r2SCAN+rVV10 gives the etch step (*Ge)3GeBr + NH3(g) → (*Ge)3Ge(NH2) + HBr(g) (NH3 replacing Br) on Ge(111), with one Br on each top Ge atom (1.25 nm² cell) (remark: this method missed its lab check on barriers; a higher saddle may lie on the way; other bonds change too) an activation energy Ea, referenced to the adsorbed state of 0.98 eV, an energy of the transition state relative to the isolated reactants of 0.82 eV, a reverse barrier height referenced to the adsorbed products of 0.40 eV and an overall activation energy with desorption included, taken as the largest climb from any state to a later one of 0.98 eV.

HSE06-D3(BJ)//r2SCAN+rVV10 predicts that the etch step (*O)2Si(OH)2 + H2O(g) → (*O)Si(OH)3 + *OH (H2O breaking the Si-O back bond; once the site has reacted with 1 H2O) on α-SiO2 (cristobalite) (101) functionalized with 4.9 NH2 groups per nm² (computational cell spanning 1.63 nm² in the surface plane) (remark: r2SCAN+rVV10 missed its lab check on barriers; the surface is metastable, as it has a lower form) has a forward barrier from the adsorbed state of 1.57 eV, an E(TS) − E(separated reactants) of 1.07 eV and a reverse barrier of 0.93 eV.

rev-vdW-DF2//r2SCAN+rVV10 predicts that the etch step (*N)2(*NH)SiF + HF(g) → (*N)(*NH)SiF2 + *NH (HF breaking the Si-N back bond (to *N)) on β-Si3N4(0001) with F and NH coverages of 6.0 and 6.0 nm⁻² (computational cell spanning 1.50 nm² in the surface plane) (remark: r2SCAN+rVV10 missed its lab check on barriers) has a forward barrier from the adsorbed state of 1.04 eV and an E(TS) − E(separated reactants) of 0.87 eV.

RPBE//r2SCAN+rVV10 predicts that the etch step (*Si)2SiBr2 + Br2(g) → (*Si)SiBr3 + *SiBr (Br2 breaking the Si-Si back bond; once the site has reacted with 1 Br2) on (2×1) Si(100) with Br on every dimer atom, one each (simulation cell with a 1.18 nm² cross-section parallel to the surface) (remark: r2SCAN+rVV10 missed its lab check on barriers; a higher saddle may lie on the way; a lower path may exist; includes the strain of a crowded layer; one ligand starts as a bridge to another atom; other bonds change too; the saddle covers only a later part of the step) has an activation energy Ea, referenced to the adsorbed state of 2.12 eV, an energy of the transition state relative to the isolated reactants of 2.24 eV and a largest cumulative energy rise between any state and a later one on the reaction pathway of 2.24 eV.

rev-vdW-DF2//r2SCAN+rVV10 gives the reaction SiHCl* → SiH* + Cl* (decomposition of an adsorbed fragment; the group's Cl moves to a surface Ge atom that is three or more bonds from its site) bridging neighbouring atoms of two dimers in one row (Ge and Ge) on otherwise clean Si(001)-2×1, with its top layer of Ge (2.36 nm² cell) (remark: r2SCAN+rVV10 missed its lab check on barriers; the reference surface relaxed to a lower form) a barrier height of 0.87 eV.